compound & symmetry & system & theory & remark & result \\
\hline
the reaction Ru(acac)(CO)2* → Ru(acac)(CO)* + CO* on Al-terminated RuAl(100) & - & acac: acetylacetonate & rev-vdW-DF2 & this method puts whole depositions too far uphill & ΔE of reaction with adsorbates at infinite separation 0.85 eV \\
InGaZnO4 & P2/m & Zn on Ga's site, Ga and Zn ordered in rows, charge +1, spin 1, about Cs symmetry, nucleus: Zn with 4 O at 1.94 to 1.99 Å, 2.47 Å from the atom with the most spin, mean of 2 alike & PBEsol on HSE06 geometries & the sign means little, as η is near 1 & quadrupole coupling constant of ⁶⁷Zn 7.20 MHz \\
amorphous In-Zn-O with In:Zn = 1:3 & - & O atom (bonded to 4 Zn; 3.18 Å from the defect) at interstitial H (charge -1; as a hydroxyl; nearest metals In at 2.4 Å, Zn at 2.5 Å, Zn at 2.6 Å, Zn at 2.8 Å and Zn at 2.9 Å) & LAK on r2SCAN geometries & such values missed their lab check; a learned potential made the glass; it may ionize in a larger cell; metals trap two of the electrons, and in HSE06 such forms are almost never as stable as charge +1; includes a lasting rearrangement of the glass & nuclear quadrupole coupling constant C_Q of ¹⁷O -2.05 MHz \\
step in which adsorbed CH3CH and adsorbed O react to give adsorbed CH2CH and adsorbed OH on Rh(111) & - & - & harmonic transition-state theory on rev-vdW-DF2 & this method missed its lab check on barriers & log₁₀(k1/s⁻¹), forward step, per site with θ = 1 for each adsorbed reactant, T = 200 °C -0.7; log₁₀(k1/s⁻¹), forward step, per site with θ = 1 for each adsorbed reactant, T = 300 °C 1.6; log₁₀(k1/s⁻¹), forward step, per site with θ = 1 for each adsorbed reactant, T = 400 °C 3.3; log10 of the backward rate constant in site⁻¹ s⁻¹ at 300 °C and unit coverages 3.5 \\
polar orthorhombic (Pca21) Hf0.5Zr0.5O2 with Tb on 12.5% of the cation sites and compensating vacancies on 3.12% of the O sites & - & stress-free, one quasi-random Hf14Zr14Tb4O62 cell, single domain, axis 1 the long one and 3 along the polarization as counted from fluorite & DFT-r2SCAN & not checked against measurements & stiffness coefficient C44 74 GPa; stiffness coefficient C55 57 GPa; stiffness coefficient C66 96 GPa \\
N vacancy close to the Si(001)/Si3N4 interface & - & 3.2 Å into the amorphous Si3N4 from interface 1, at a site bonded to 3 Si & DFT-r2SCAN & one site in one model; a metastable level in HSE06; the same calculation in HSE06 missed its lab check & energy of the +1/0 charge transition level above the valence-band maximum of silicon 0.35 eV \\
monoclinic molybdenum dichloride dioxide (MoO2Cl2) & Cc & - & rev-vdW-DF2 & not checked against measurements; has imaginary modes & enthalpy of formation at 298 K, harmonic phonons, from solid Mo with O2 gas at 1 bar and Cl2 gas at 1 bar -1.579 eV atom⁻¹ \\
a single Ru adatom on Mo(110) with Sn in a quarter of its top layer & - & - & r2SCAN+rVV10 & not checked against measurements; the added element's arrangement is assumed & surface migration energy by the hopping mechanism, easiest direction 1.251 eV; surface exchange barrier 0.845 eV \\
α-quartz silica & P3221 & magnesium atom occupying a silicon lattice site next to a tin atom occupying a silicon lattice site, net spin 2 μB at charge +2 and 1 μB at charge +1, in a metastable form at charge +1 & DFT-r2SCAN & it has rearranged away from the named sites; the same atoms are lower as another defect; one charge would lose its carrier to a band; this method missed its lab check & charge-state transition level (+2/+1) referenced to the VBM -0.40 eV; charge-state transition level (+2/+1) under the CBM 7.01 eV \\
amorphous Ga-Zn oxide (Ga:Zn = 1:2) & - & O atom (bonded to 4 Zn; 3.73 Å from the defect) at an O vacancy holding one H (charge -1; as H on metal; the missing O was bonded to 2 Ga and 1 Zn; nearest metals Zn at 1.6 Å, Ga at 1.8 Å, Zn at 3.0 Å, Ga at 3.2 Å and Zn at 3.3 Å) & DFT-r2SCAN & such values missed their lab check; a learned potential made the glass; metals trap two of the electrons, and in HSE06 such forms are almost never as stable as charge +1 & nuclear quadrupole coupling constant C_Q of ¹⁷O -1.89 MHz; EFG asymmetry parameter η 0.23 \\
single Fe adatom on freestanding single-layer h-BN with an N-centred tetravacancy (central N and its three neighbours removed) & - & - & RPBE on r2SCAN+rVV10 geometries & not checked against measurements; leaving the opening costs more & barrier to cross the sheet from its landing position 0.07 eV \\
amorphous La2Si2O7 & - & reaction La-O + H2O → La-OH + H-O of one molecule with one La-O bond, at one 2.43 Å bond picked as typical, with the attacked La bonded to 8 O, and the leaving O to 1 Si and 2 La at angles of 108° and 157° to the bond, at the transition state & r2SCAN+rVV10 & a learned potential made the glass; other bonds change too & distance between the attacked La and the leaving O 3.36 Å; d(La–O) between the attacked atom and the O from the molecule 2.55 Å; r(O_mol···H_transferred) 1.42 Å; leaving O–transferred H separation 1.05 Å \\